First-principles data

crystal; case; theory; remark; result; experiment
Al2O3 with a crystalline AgW metal gate, with 4.5 O/nm² at the interface; -; r2SCAN; a learned potential made the glass; "work function of the parted electrode 5.019 eV; unrelaxed work of separation 2.048 J/m²"; -
AlInP2(100) [zincblende (110)]/InGaAs2(100) [zincblende (110)] interface, fit 2; -; HSE06; not checked against measurements; "valence offset (film less substrate) -0.82 eV; conduction offset (film less substrate) 0.77 eV"; -
InGaAs2(100) [zincblende (110)]/AgGaSe2(101) interface; -; r2SCAN+rVV10 with HSE06 band edges; -; "valence offset (film less substrate) 0.55 eV; conduction offset (film less substrate) -0.28 eV"; -
Fddd TiSi2(001) on P6/mmm YGa2(11-20); -; r2SCAN+rVV10; -; "work of separation 2.63 J/m²; shortest distance across 2.48 Å; contact potential -0.60 eV"; -
Nb5Si3/GaSb(001); -; r2SCAN with HSE06 band edges; this method failed its lab check; "electron barrier 0.63 eV; hole barrier -0.09 eV"; -
Fm-3m MgO(100) on P-6m2 InSe(0001); -; r2SCAN+rVV10 with HSE06 band edges; -; "valence offset (film less substrate) -0.54 eV; conduction offset (film less substrate) 5.05 eV"; -
hydrogen in an interstitial site at the 4H-SiC(0001)/Ti3SiC2(0001) interface; 3.05×10¹⁴/cm²; HSE06; "a nearly equal site gives another shift; the reference site may not be converged; an idealized interface; the same calculation in r2SCAN failed its lab check on Si and Ge"; segregation energy (from the interior of Ti3SiC2) -0.08 eV; -
monolayer PtTe2 on TiN(100); -; r2SCAN+rVV10; -; "unrelaxed work of separation 0.800 J/m²; spacing 3.008 Å; work function of the contact 2.865 eV; change of vacuum level on adding the sheet 1.479 eV"; -
Fm-3m Pt(111) on C2/c Cu6Sn5(100); -; r2SCAN+rVV10; -; "work of separation 3.15 J/m²; shortest distance across 2.53 Å; contact potential 1.22 eV"; -
TmIn3(100)/AlInAs2(100) [zincblende (110)]; -; r2SCAN+rVV10 with HSE06 band edges; "this method failed a lab check: a barrier's change between two metals on one substrate; 4f levels left out"; "electron barrier 0.54 eV; hole barrier 0.85 eV"; -
SrF2(110)/GaAs(110) interface; -; r2SCAN+rVV10; this method missed its lab check; conduction offset (film less substrate) 1.31 eV; -
Ni(111) on SrF2(111) (fluorite structure); -; r2SCAN+rVV10; this method failed a lab check: a work of adhesion's change between two substrates; "work of separation 0.55 J/m²; work of adhesion (at most twice the metal's surface energy) 0.55 J/m²; contact angle 141 degrees"; -
In-for-Si substitution at the rough interface of SiO2 with (001)-oriented Si; 1.69×10¹⁴/cm²; HSE06; "energies inside the insulator are largely the cost of charging the slab; an idealized interface; this method failed its lab check"; "energy relative to the main interface site (in place of Si, in the interior of Si) 0.48 eV; energy relative to the main interface site (in place of Si, in the third atomic layer of Si) 0.00 eV"; -
Ga0.8125Al0.1875As/GaP heterostructure, (001) orientation, at the in-plane lattice constant of AlP; -; HSE06+SOC; -; "electron barrier from the first layer into the second -0.008 eV; hole barrier from the first layer into the second 0.559 eV; calculated first layer's gap 1.598 eV; calculated second layer's gap 2.149 eV"; -
AlP/AlSb0.3125As0.6875 heterostructure, (001) orientation, at the in-plane lattice constant of Al0.5Ga0.5As; -; HSE06+SOC; -; "electron barrier from the first layer into the second 0.412 eV; hole barrier from the first layer into the second -0.979 eV; calculated first layer's gap 1.873 eV; calculated second layer's gap 1.306 eV"; -
Nb3S4(10-10) on top of Rh(110); -; r2SCAN+rVV10; -; "work of separation 2.49 J/m²; shortest distance across 2.25 Å; contact potential -1.00 eV"; -
Re(0001) on SiO2(110) (rutile structure); -; r2SCAN+rVV10; this method failed a lab check: a work of adhesion's change between two substrates; "work of separation 1.30 J/m²; work of adhesion (at most twice the metal's surface energy) 1.30 J/m²; contact angle 126 degrees"; -
Pm-3m LaPb3(110) on Pm-3m SrTiO3(110); -; r2SCAN+rVV10 with HSE06 band edges; this method failed a lab check: a barrier's change between two metals on one substrate; "electron barrier 0.05 eV; hole barrier 3.29 eV"; -
Al2O3 with a crystalline Ir3Re metal gate, with 7 O/nm² at the interface; -; r2SCAN; a learned potential made the glass; "work function of the parted electrode 6.313 eV; unrelaxed work of separation 1.638 J/m²"; -
TiRu(110) on top of ZnPdF6(01-12); -; r2SCAN+rVV10; this method failed a lab check: work of separation; work of separation 4.80 J/m²; -
Ge(110)/CuBr(110) interface; -; r2SCAN+rVV10; not checked against measurements; "valence offset (film less substrate) 0.37 eV; conduction offset (film less substrate) -0.13 eV"; the interface of Ge with CuBr: valence band offset = 0.7 eV (Ge's edge is the higher, photoemission), conduction band offset = 1.6 eV (CuBr's edge is the higher, photoemission)
Ta0.6Zn0.4O1.9/InAs; -; r2SCAN with hybrid band edges; "a learned potential made the glass; this method failed its lab check"; "electron barrier 2.693 eV; hole barrier 2.781 eV"; -
NiAs2 on GaN(10-10); -; r2SCAN; -; interface energy 1.89 J/m²; -
CuGa2/Si(110); -; r2SCAN with HSE06 band edges; this method failed its lab check; "electron barrier 0.71 eV; hole barrier 0.40 eV"; -